r²SCAN+rVV10//rev-vdW-DF2 predicts that the H-transfer step from adsorbed CHC(O)CHC(CH)O to the Ir(100) surface, CHC(O)CHC(CH)O* → CHC(O)CC(CH)O* + H* (remark: not checked against measurements) has a reaction energy (each species adsorbed separately) of -0.35 eV.